Computed values

Formula & Case & Method & Remark & Result \\
\hline
the aqueous cleavage of the Si-F bond of Si(OSiH3)3-F (a cluster model of fluorinated SiO2) by water (helped by NH3) & 3 further explicit waters, etchant at 1 mol/L, associative path & LC-ωPBE-D3(BJ)/SMD//B3LYP-D4 & this method missed its lab check; in ωB97M-V/SMD it lies below a neighboring minimum, so is no barrier from that side & Gibbs free energy change from the isolated reactants to the second transition state (hydrogen transfer) at 25 °C 22.8 kJ mol⁻¹ \\
gas-phase reaction PMe2(SiH3) → PMe2 + SiH3 & - & r²SCAN-D4//PBE0-D3(BJ) & - & bond dissociation enthalpy, ΔH_298 264.3 kJ mol⁻¹ \\
Sc-doped antipolar orthorhombic Pbca ZrO$_{2}$ with 6.25% Sc on the cation sites and 1.56% charge-compensating O vacancies on the O sites & Zr$_{30}$Sc$_{2}$O$_{63}$ SQS supercell, one configuration, matched to the polar phase's (111) plane at -3% biaxial strain, own lowest-energy orientation & r²SCAN & not checked against measurements & relative energy (polar Pca2_1 film = 0) -13.9 meV per formula unit \\
OH-terminated α-quartz SiO$_{2}$(0001) (geminal silanols, 9.7 OH/nm²) & etch step (*O)2SiF2 + Cl2(g) → (*O)SiClF2 + *OCl (Cl2 breaking the Si-O back bond), 1.44 nm² slab model & rev-vdW-DF2//r²SCAN+rVV10 & not checked against measurements; a ligand bridges two atoms, which the equation doesn't show & reaction energy from separated reactants to product 1.98 eV \\
In-doped Si (Fd-3m, 2.3×10²⁰ cm⁻³, 0.463 at.% substitutional In) & periodic neutral impurities, r2SCAN lattice of the undoped host, spin-orbit coupling neglected & r²SCAN & not checked against measurements & energy of the VBM above the Fermi level for the undoped host at the same hole concentration, assuming rigid bands 0.118 eV; rigid-band density of states at the Fermi level of the undoped host at the same hole concentration 3e+21 per eV per cm³ \\
adlayer of atomic Si on Si-terminated HfSi(210) (axes b < c < a) & lateral cell area: 1.07 nm² & rev-vdW-DF2 & - & Φ(θ = 18.7 nm⁻²) 4.33 eV; layer-averaged Bader charge of the adsorbates at a surface density of 18.7 nm⁻² -0.14 e \\
V_O near the a-Al$_{2}$O$_{3}$/a-InGa$_{3}$Zn$_{2}$O$_{8}$ interface & distance to interface 1 = 3.2 Å, in a-Al$_{2}$O$_{3}$, Al coordination number 4 & HSE06 & one site in one model; one charge is only metastable; a lower structure may be missing; this method missed its lab check; includes rebonding & 1D configuration coordinate offset ΔQ, charge states +2/0 13.6 amu^½ Å \\
gas-phase reaction Al(EtCp)(CH3)2 → Al(cyclo[C(CH2)CHCHCHCH])(CH3)2 + CH3 & - & a collision-limit estimate on ωB97M-V//PBE0-D3(BJ) with Lindemann falloff & not checked against measurements & upper-limit log10 k (k in s⁻¹) at 300 °C with 100 Pa of N$_{2}$ as bath gas -10.2 \\
clean TiN(100) vs. amorphous Si$_{3}$N$_{4}$ (4.3 NH$_{2}$/nm², 4.3 NH/nm²) & initial uptake of bis(ethylcyclopentadienyl)ruthenium after the inhibitor N,N-dimethylaniline (100 Pa; a layer with a one-molecule gap in each cell wherever it stays), precursor partial pressure 10 Pa & transition-state theory on r²SCAN+rVV10 (no better than guessing on published processes) & this method missed its lab check on sticking probabilities; first steps on ideal surfaces, not a film's selectivity; one patch of a glass that a learned potential made; the slab has a lower form; this approach missed its lab check on selectivity & lg of the uptake rate on TiN(100) relative to that on Si$_{3}$N$_{4}$, at 350 °C 4.3 \\
H-terminated Si(100)-(2×1) with one H per dimer atom & reaction Si-H* + MoCl5 → Si-Cl* + MoHCl4 (ligand's swap with surface hydrogen), lateral cell area of 1.18 nm² & transition-state theory on HSE06-D3(BJ)//r²SCAN+rVV10 with a ωB97M-V cluster correction & not checked against measurements & common logarithm of the barrier-crossing frequency per free site, in s⁻¹, from the gas at 1 Torr and 100 °C 1.5; common logarithm of the barrier-crossing frequency per free site, in s⁻¹, from the gas at 1 Torr and 200 °C 1.1; common logarithm of the barrier-crossing frequency per free site, in s⁻¹, from the gas at 1 Torr and 300 °C 1.0; common logarithm of the barrier-crossing frequency per free site, in s⁻¹, from the gas at 1 Torr and 400 °C 0.9; log10 of the surface reaction rate constant in s⁻¹, starting from the adsorbed state, at 100 °C 2.1; log10 of the surface reaction rate constant in s⁻¹, starting from the adsorbed state, at 200 °C 4.2 \\
dangling bond on an N atom bonded to two Si and one Ga, near Si$_{3}$N$_{4}$/polar-Al$_{0.25}$Ga$_{0.75}$N interfaces & 1.4 Å into the amorphous Si3N4 from interface 1, the metal face, (0001), of Al0.25Ga0.75N against Si3N4, total charge 0, reaction: N• + H2 → N-H + H & r²SCAN+rVV10 + transition-state theory with a kT/h prefactor & one path at one site in one model; not checked against measurements & base-10 logarithm of the zero-point-corrected forward rate in s⁻¹ at 125 °C 6.2; base-10 logarithm of the zero-point-corrected forward rate in s⁻¹ at 400 °C 9.2; log10(k$_{reverse}$ [s⁻¹]) at 125 °C, incl. ZPE 7.8; log10(k$_{reverse}$ [s⁻¹]) at 400 °C, incl. ZPE 10.1 \\
one Hf atom on free-standing monolayer 1T-PtS2 with two S vacancies, one in each face and as close as they can be & - & HSE06+rVV10 on r²SCAN+rVV10 geometries & not checked against measurements; may not be converged; the empty opening is metastable; leaving the opening costs more; a lower state that displaces an atom of the sheet isn't counted; a site away from the opening is lower & E$_{b}$ for penetration through the sheet, from the most stable site 0.77 eV \\
a-Si:H supercell of composition H$_{12}$Si$_{108}$ (hydrogen atomic fraction 10%) & reaction Si-Si + NH3 → Si-NH2 + H-Si of one molecule with one Si-Si bond, search over bonds of this kind, lowest result & r²SCAN+rVV10 & this method missed its lab check on reaction energies; a learned potential made the glass; some cells of the glass have a lower form; the energy may include a settling of the glass & reaction energy relative to the gas-phase molecule and the pristine glass (negative = exothermic) -1.67 eV \\
Cl on O's site in amorphous In-Ga-Zn oxide (In:Ga:Zn = 1:1:2) & at an O site originally bonded to Ga at 1.88 Å, Zn at 2.02 Å, Zn at 2.07 Å, Zn at 2.08 Å & DD-PBE0 & a learned potential made the glass; not checked against measurements; one site in one model; may include the glass's own relaxation & E$_{c}$ − ε(+/-) -0.78 eV \\
amorphous Si$_{3}$N$_{4}$ surface with 4.3 NH$_{2}$ nm⁻² and 4.3 NH nm⁻² & reaction N-H* + HfI4 → N-HfI3* + HI, slab cell with a surface area of 1.16 nm² & rev-vdW-DF2//r²SCAN+rVV10 & not checked against measurements; its edge-sharing tetrahedra may be unusually reactive; one patch of a glass that a learned potential made; other bonds change too; the slab has a lower form & reaction energy between isolated reactants and isolated products -0.84 eV \\
the gas-phase dissociation RhCp(PMe3)⁺ → Rh(PMe3)⁺ + Cp & - & ωB97M-V//ωB97X-D3(BJ) & not checked against measurements & reaction energy for dissociation at 0 K 3.32 eV \\
polar o-HfO$_{2}$ with 12.5% of the cations replaced by Gd and 3.12% of the O sites left vacant as compensation & single-domain (001) epitaxial film at 0% in-plane biaxial strain, single Hf$_{28}$Gd$_{4}$O$_{62}$ SQS, 1 ∥ long axis, 3 ∥ polarization defined relative to the fluorite phase & r²SCAN+rVV10 & not checked against measurements & C$_{44}$ 81 GPa; C$_{55}$ 62 GPa; C$_{66}$ 107 GPa \\
wurtzite GaN & molybdenum interstitial, M$_{tot}$ = 2 μ_B at q = +4, M$_{tot}$ = 3 μ_B at q = +3, metastable state at q = +4 & r²SCAN & one charge would lose its carrier to a band & mass-weighted lattice relaxation ΔQ between the +4 and +3 charge states 2.47 amu^½ Å; max. atomic displacement, +4/+3 0.15 angstrom \\
antipolar o-Hf$_{0.5}$Zr$_{0.5}$O$_{2}$ (Pbca) with Ge substituted at 25% of the cation sites & stress-free, Hf$_{12}$Zr$_{12}$Ge$_{8}$O$_{64}$ SQS supercell, one configuration & LDA & not checked against measurements & smallest pseudocubic lattice constant 4.933 angstrom; intermediate pseudo-cubic cell parameter 5.004 angstrom; pseudocubic long-axis length 5.130 angstrom \\
wurtzite Ga0.75Sc0.25N with Y on 8.33% of the cation sites & stress-free, one quasi-random Ga32Sc12Y4N48 cell & r²SCAN & the same calculation in r2SCAN+rVV10 missed its lab check & high-frequency relative permittivity ε$_{∞}$ perpendicular to c 5.82; ion-clamped dielectric constant parallel to c 5.94 \\
OH-terminated amorphous Al$_{2}$O$_{3}$ (7.2 OH nm⁻²) & MoOF4 adsorbed on a full inhibitor layer of aniline (bound by aniline + OH* → C6H6N* + H2O; 4.5 per nm²), 1.11 nm² periodic slab, gas held at 10 Pa & transition-state theory on r²SCAN+rVV10 & not checked against measurements; one patch of a glass that a learned potential made; the slab has a lower form; with estimated vibrations & log10(equilibrium coverage) of the molecularly adsorbed species at 400 °C, as a fraction of sites and with reactions neglected -9.3 \\
hydroxylated wurtzite ZnO(0001), with 5.6 bridging OH per nm² & surface Zn atom (bonded to 3 O, and to Cl of the adsorbate; 1.4 Å below the adsorbate-free surface's top heavy atom) beside the adsorbed product of the step O-H* + AlCl3 → O-AlCl2* + HCl, coverage 0.92 per nm² & PBEsol ΔSCF on r²SCAN+rVV10 geometries & its lab check passed, but had no case like this; the slab has an unscreened polarization field; the slab's own field lowers the top's lines by roughly 0.2 eV against the substrate's; the product may have lower forms & binding energy offset of the zinc 2p3/2 photoemission peak from the substrate's own peak 0.36 eV \\
dissociation of adsorbed SiBrCl$_{3}$ into SiCl$_{3}$* and Br* on Si-terminated C54 TiSi$_{2}$(111) & - & harmonic transition-state theory on RPBE//rev-vdW-DF2 & - & log10 of the site-normalized backward rate constant in s⁻¹ at unit coverages, 300 °C 2.2; log10 of the probability of reaction per surface impingement from the gas at 300 °C -12.6 \\
clean TiN(100) surface & reaction RuCp2 → C10H9Ru* + H* (by C-H scission, on the surface's metal atoms; RuCp2 = bis(cyclopentadienyl)ruthenium) at a full inhibitor layer of aniline (bound by aniline → C6H6N* + ½ H2; 4.5 per nm²), less one molecule per cell,, slab cell with a surface area of 1.78 nm² & optB88-vdW//r²SCAN+rVV10 & not checked against measurements; other bonds change too & ΔE$_{rxn}$ (separated reactants → adsorbed products) -0.38 eV \\
the gas-phase dissociative ionization e⁻ + Sb(CF3)Cl2 → Sb(CF3)Cl + Cl⁺ + 2 e⁻ & - & PBE0-D3(BJ)//ωB97X-D3(BJ) & not checked against measurements & 0 K thermochemical threshold energy 16.31 eV \\
clean W(100) & one impact of a neutral 25 eV He atom, incidence ⊥ surface, top-layer W 0.81 Å off the incident axis, another W 1.67 Å off it at depth 1.5 Å, slab T = 0 K, depth from the top host atom (+ below, − above) & r²SCAN molecular dynamics & one trajectory, not a mean & projectile kinetic energy at 0.4 fs 24.98 eV; projectile kinetic energy at 2.2 fs 24.92 eV; projectile kinetic energy at 4.1 fs 24.78 eV; projectile kinetic energy at 6 fs 23.84 eV; projectile kinetic energy at 8 fs 14.86 eV; projectile kinetic energy at 10.5 fs 18.24 eV \\
wurtzite AlN co-doped with Ca (12.5% of cation sites) and Ti (12.5% of cation sites) & σ = 0, Al$_{36}$Ca$_{6}$Ti$_{6}$N$_{48}$ SQS (one configuration), lowest path found for P reversal of 48 f.u., no constraint on the path & HSE06 on r²SCAN+rVV10 geometries & - & computed bandgap energy (at the transition state) 2.43 eV \\
organosilica glass (SiCOH) with equimolar CH3 and Si (model composition Si$_{22}$C$_{22}$O$_{33}$H$_{66}$) & reaction Si-CH3 + HF → Si-F + CH4 of one molecule with one Si-CH3 bond, one bond chosen for a low TS, 1.86 Å long, coordination 2 O + 2 C at the attacked Si and 3 H + 1 Si at the leaving C, angles to the bond at that C 110°, 111°, 112° & transition-state theory on r²SCAN+rVV10 & not checked against measurements; the glass is a bond-switching model; may be several orders of magnitude too high; no tunnelling or back reaction & log10 rate coefficient (s⁻¹, molecule already at the bond, 25 °C) -15.9; log10 of the rate in s⁻¹, normalized per bond, at the equilibrium gas loading for 1 bar and 25 °C -15.9 \\
amorphous InGaZnO4 of low density (5.53 g/cm³) & O atom (bonded to 4 In; 3.77 Å from the defect) at an O vacancy (charge +2; the missing O was bonded to 1 In, 2 Ga and 1 Zn; nearest metals Ga at 2.1 Å, Ga at 2.2 Å, In at 2.5 Å, Zn at 2.8 Å and Ga at 3.7 Å) & HSE06 on r²SCAN geometries & such values missed their lab check; a learned potential made the glass & ¹⁷O quadrupole coupling C_Q (eQV_zz/h) -1.13 MHz \\
C adatom on the Si-terminated TaSi$_{2}$(10$\bar{1}$2) surface & 1.0 C atoms per nm², energetically preferred site & RPBE on rescaled rev-vdW-DF2 geometries & the same calculation in rev-vdW-DF2 missed its lab check on pure metals & C adatom binding energy (gas reference: CH$_{4}$ − 2 H$_{2}$, exothermic negative) 2.23 eV \\
gas-phase reaction TiCpF3 → TiCpF2 + F & - & a collision-limit estimate on r²SCAN-D4//PBE0-D3(BJ) & not checked against measurements & upper bound on log10(k∞/s⁻¹) at 200 °C -41.5; upper bound on log10(k∞/s⁻¹) at 300 °C -31.0; upper bound on log10(k∞/s⁻¹) at 400 °C -23.7 \\
Ru(0001) surface with a monolayer of hydrogen adsorbed at fcc hollow sites & N atom (in C10H31N5Ta, which has no bond to the surface; bonded to 2 C and Ta; N-C 1.44 to 1.45 Å, N-Ta 2.02 Å) of reacted Ta(NMe2)5 (turned into C10H31N5Ta (with H from the slab, with no bond to the surface)), adsorption density 0.99 nm⁻² & r²SCAN ΔSCF on r²SCAN+rVV10 geometries & not checked against measurements; other products may be lower; the hole is probably overscreened in this small cell; a charge-transfer final state, so the main line may lie higher & N 1s core-level shift with respect to the mean of the nonequivalent N sites bound to 2 C and Ta in gaseous PDMAT after adding the adsorbate-free surface's work function 1.65 eV; final-state (screening) part of the N 1s shift (relative to N bonded to 2 C and Ta in gaseous Ta(NMe2)5, the mean over its unlike such atoms, after adding the adsorbate-free surface's work function) -1.17 eV \\